Simulation summary

Crystal	Symmetry	System	Theory	Result
orthorhombic TaVNi$_{6}$	Pmm2	(010) biaxial strain, ε = +1.2%	SOGGA	D(E) averaged from about 0.2 eV below to about 0.2 eV above E$_{F}$ 0.755 states/eV per atom; E$_{strained}$ − E$_{unstrained}$ 4.445 meV atom⁻¹; average in-plane normal stress (+ tensile, − compressive) 5.300 GPa
cubic Mo$_{7}$Ru	Im$\bar{3}$m	-	PBEsol	D(E) averaged from about 0.2 eV below to about 0.2 eV above E$_{F}$ 1.018 states/eV per atom; arithmetic mean of the Voigt and Reuss shear moduli 112.8 GPa; Hill-averaged Young's modulus 298.9 GPa; elastic constant C$_{11}$ 443.1 GPa; elastic constant C$_{12}$ 204.5 GPa; elastic constant C$_{44}$ 108.7 GPa
monoclinic CuCo$_{2}$CrO$_{4}$	C2/m	(001) biaxial strain, ε = +1.6%	PBEsol	D(E) averaged from about 0.2 eV below to about 0.2 eV above E$_{F}$ 0.258 states/eV per atom; spin polarisation near the Fermi level 10.04 %; maximum spin magnetic moment on a single atom 3.331 μ_B; E$_{strained}$ − E$_{unstrained}$ 5.447 meV atom⁻¹; average in-plane normal stress (+ tensile, − compressive) 5.561 GPa
orthorhombic Ca$_{2}$Pt$_{2}$Ga	Immm	-	PBEsol	D(E) averaged from about 0.2 eV below to about 0.2 eV above E$_{F}$ 0.424 states/eV per atom; arithmetic mean of the Voigt and Reuss shear moduli 38.80 GPa; Hill-averaged Young's modulus 101.7 GPa; Hill-averaged Poisson ratio 0.310; v$_{L}$ (polycrystal) 4.033 km/s; shear sound speed (polycrystalline) 2.115 km/s